tetragonal Zn2InBi2 (I4/mmm, no. 139)
functional: PBEsol
softest optical mode frequency at q = 0 (negative if unstable): 46.78 1/cm

monoclinic C10H8I2N2Pt (C2/c, no. 15), under an applied pressure of 6 GPa
functional: rVV10
softest optical mode frequency at q = 0 (negative if unstable): 23.61 1/cm

orthorhombic Fe3PtNi4 (Pmmm, no. 47)
functional: PET-OMat-S (machine-learned potential)
softest optical mode frequency at q = 0 (negative if unstable): 93.69 1/cm

orthorhombic Cr5Co (Cmmm, no. 65)
functional: r²SCAN
remark: doubtful
softest optical mode frequency at q = 0 (negative if unstable): 167.1 1/cm

La4Au3Li (Pmm2)
functional: PBEsol
softest optical mode frequency at q = 0 (negative if unstable): 12.30 1/cm

tetragonal Mn2Ta2CSi2 (I4/mmm, no. 139)
functional: HSE06
remark: doubtful
softest optical mode frequency at q = 0 (negative if unstable): 98.99 1/cm

triclinic C4H12I4N2 (P-1, no. 2)
functional: HSE06
softest optical mode frequency at q = 0 (negative if unstable): 25.47 1/cm

orthorhombic PdSiSe (Pca2_1, no. 29)
functional: PBEsol
softest optical mode frequency at q = 0 (negative if unstable): 108.1 1/cm

orthorhombic Pd4AuCuSn2 (Pmmm, no. 47), biaxially strained by -4.5% in the (001) plane, cell otherwise fixed
functional: PBEsol
softest optical mode frequency at q = 0 (negative if unstable): 72.83 1/cm

rhombohedral CoRuAl6 (R3m, no. 160)
functional: SevenNet-0 (machine-learned potential)
softest optical mode frequency at q = 0 (negative if unstable): 43.70 1/cm

rhombohedral MgHg4S3Se2 (R3m, no. 160)
functional: MACE-MPA-0 (machine-learned potential)
softest optical mode frequency at q = 0 (negative if unstable): 18.08 1/cm

tetragonal MgCdSi2As4 (I-4, no. 82)
functional: MACE-MPA-0 (machine-learned potential)
softest optical mode frequency at q = 0 (negative if unstable): 56.28 1/cm

trigonal B6PAs3Sb2 (P3m1, no. 156)
functional: GAM
softest optical mode frequency at q = 0 (negative if unstable): 75.50 1/cm

tetragonal BaPd3Ge (I4mm, no. 107)
functional: PET-MAD-S 1.6 (machine-learned potential)
softest optical mode frequency at q = 0 (negative if unstable): 63.94 1/cm

cubic Gd3SnN (Pm-3m, no. 221)
functional: MACE-MPA-0 (machine-learned potential)
softest optical mode frequency at q = 0 (negative if unstable): 89.01 1/cm

tetragonal Tl2MnF4 (I4/mmm, no. 139)
functional: PBEsol
softest optical mode frequency at q = 0 (negative if unstable): 25.93 1/cm

cubic ZnNi3S4 (P-43m, no. 215)
functional: PET-OMat-S (machine-learned potential)
softest optical mode frequency at q = 0 (negative if unstable): 97.61 1/cm

BaScP2O8 (P-3m1)
functional: MACE-MPA-0 (machine-learned potential)
softest optical mode frequency at q = 0 (negative if unstable): 62.38 1/cm

rhombohedral PtAuSn6 (R-3, no. 148)
functional: r²SCAN
softest optical mode frequency at q = 0 (negative if unstable): 36.36 1/cm

hexagonal Hf6SnBi2 (P-62m, no. 189)
functional: HSE06
softest optical mode frequency at q = 0 (negative if unstable): 59.15 1/cm

orthorhombic Co2PtNi (Pmma, no. 51)
functional: MACE-MPA-0 (machine-learned potential)
softest optical mode frequency at q = 0 (negative if unstable): 89.77 1/cm

MnRh2In (P4/mmm)
functional: r²SCAN
softest optical mode frequency at q = 0 (negative if unstable): 138.6 1/cm

scheelite-type CaMoO4 (I41/a), +2% biaxial strain in the (001) plane, other dimensions held
functional: PBEsol
softest optical mode frequency at q = 0 (negative if unstable): 109.7 1/cm
mean high-frequency relative permittivity: 3.961
isotropically averaged refractive index n(λ → ∞): 1.990
signed birefringence (nε − nω): 0.008
expt.: unstrained CaMoO4 (powellite, I41/a): size of the birefringence = 0.011 (at 589 nm); unstrained CaMoO4 (powellite, tetragonal, I41/a): refractive index = 1.974 (at 589 nm)

rhombohedral KInCl3 (R3, no. 146)
functional: PBEsol
softest optical mode frequency at q = 0 (negative if unstable): 54.24 1/cm
mean high-frequency relative permittivity: 3.543
isotropically averaged refractive index n(λ → ∞): 1.882

triclinic C26H16 (P-1, no. 2), under an applied pressure of 2 GPa
functional: r2SCAN+D3(BJ)
softest optical mode frequency at q = 0 (negative if unstable): 61.35 1/cm

monoclinic C2H3AuClN (P2_1/m, no. 11), under an applied pressure of 2 GPa
functional: SevenNet-l3i5+D3(BJ) (machine-learned potential)
softest optical mode frequency at q = 0 (negative if unstable): 26.75 1/cm

CsAgCdSe2 (I-4m2)
functional: BLYP
softest optical mode frequency at q = 0 (negative if unstable): 32.95 1/cm

orthorhombic RuPd4NiSi3 (Amm2, no. 38)
functional: r²SCAN
softest optical mode frequency at q = 0 (negative if unstable): 63.09 1/cm

tetragonal Ti2FePd9 (P4/mmm, no. 123)
functional: PBEsol
softest optical mode frequency at q = 0 (negative if unstable): 84.80 1/cm

rhombohedral PbAl2ZrO6 (R32, no. 155)
functional: PBEsol
softest optical mode frequency at q = 0 (negative if unstable): -230.8 1/cm

tetragonal HfPt8 (I4/mmm, no. 139)
functional: PET-OMat-S (machine-learned potential)
softest optical mode frequency at q = 0 (negative if unstable): 91.88 1/cm

tetragonal CdTiN2 (I4_1/amd, no. 141)
functional: PET-OMat-S (machine-learned potential)
softest optical mode frequency at q = 0 (negative if unstable): -366.5 1/cm